{"formula": "monoclinic Pb₃Cu₃(PO₄)₄", "sg": "C2/c", "xc": "r2SCAN meta-GGA", "bulk elastic modulus [GPa]": 69}
{"formula": "tetragonal SrPd₂InGa", "sg": "P4/nmm", "xc": "r2SCAN meta-GGA", "bulk elastic modulus [GPa]": 82}